{"formula": "m-ZrO2", "case": "manganese atom occupying a zirconium lattice site, charge 0, spin 3/2, about C1 symmetry, nucleus: O with 1 Mn at 1.85 Å and 2 Zr at 2.10 Å, 1.85 Å from the atom with the most spin", "xc": "r2SCAN on HSE06 geometries", "C_Q(¹⁷O) [MHz]": -4.84, "Voronoi spin population of the atom [electrons]": -0.008}
{"formula": "monoclinic HfO2", "case": "complex formed by a titanium atom occupying a hafnium lattice site and a scandium atom occupying a hafnium lattice site, charge 0, spin 1/2, about C1 symmetry, nucleus: O with 2 Hf at 2.15 to 2.23 Å and 1 Sc at 2.19 Å, with the most spin", "xc": "r2SCAN on HSE06 geometries", "remark": "a lower, rearranged state exists", "C_Q(¹⁷O) [MHz]": -11.5, "Voronoi spin population of the atom [electrons]": 0.670}
{"formula": "magnesium oxide (MgO)", "sg": "Fm-3m, #225", "case": "nickel atom occupying a magnesium lattice site, charge -1, spin 1/2, about D2h symmetry, nucleus: O with 5 Mg at 1.98 to 2.08 Å and 1 Ni at 2.26 Å, 2.26 Å from the atom with the most spin, mean of 2 alike", "xc": "r2SCAN on HSE06 geometries", "C_Q(¹⁷O) [MHz]": -0.14, "Voronoi spin population of the atom [electrons]": 0.004}
{"formula": "alpha-quartz SiO2", "case": "complex formed by a zirconium atom occupying a silicon lattice site and a sulfur atom occupying an oxygen lattice site, charge +3, spin 1/2, about C1 symmetry, nucleus: O with 1 Si at 1.66 Å and 1 Zr at 1.88 Å, 2.92 Å from the atom with the most spin", "xc": "r2SCAN on HSE06 geometries", "C_Q(¹⁷O) [MHz]": -2.56, "Voronoi spin population of the atom [electrons]": 0.022}
{"formula": "corundum (Al2O3)", "case": "complex formed by a germanium atom occupying an aluminum lattice site and a germanium atom occupying an aluminum lattice site, charge +1, spin 1/2, about C3 symmetry, nucleus: O with 4 Al at 1.85 to 1.98 Å, 4.14 Å from the atom with the most spin, mean of 3 alike", "xc": "r2SCAN on HSE06 geometries", "remark": "this charge is never the stable one", "C_Q(¹⁷O) [MHz]": 2.12, "Voronoi spin population of the atom [electrons]": 0.005}
{"formula": "hafnon (HfSiO4)", "case": "manganese atom occupying a hafnium lattice site, charge -1, spin 2, about C2v symmetry, nucleus: O with 1 Si at 1.64 Å, 1 Mn at 1.97 Å and 1 Hf at 2.28 Å, 1.97 Å from the atom with the most spin, mean of 2 alike", "xc": "PBEsol on HSE06 geometries", "remark": "the sign means little, as η is near 1", "C_Q(¹⁷O) [MHz]": -4.24}
{"formula": "beta-Ga2O3", "sg": "C2/m", "case": "Cd on Ga's site, charge +1, spin 1, on the Ga site with 6 O at a mean 2.00 Å, about Cs symmetry, nucleus: O with 2 Ga at 1.88 to 2.01 Å and 1 Cd at 2.17 Å, with the most spin, mean of 2 alike", "xc": "r2SCAN on HSE06 geometries", "C_Q(¹⁷O) [MHz]": -6.69, "Voronoi spin population of the atom [electrons]": 0.392}
{"formula": "hafnium zirconium oxide (HfZrO4)", "sg": "Pc, #7", "case": "complex formed by an interstitial hydrogen atom and a scandium atom occupying a hafnium lattice site, polar orthorhombic phase, Hf and Zr in alternate (001) planes, charge -1, spin 1/2, about C1 symmetry, nucleus: O with 1 H at 1.00 Å, 1 Sc at 2.16 Å, 1 Zr at 2.24 Å and 1 Hf at 2.28 Å, 3.42 Å from the atom with the most spin", "xc": "r2SCAN on HSE06 geometries", "remark": "this charge is never the stable one", "C_Q(¹⁷O) [MHz]": -6.34, "Voronoi spin population of the atom [electrons]": 0.063}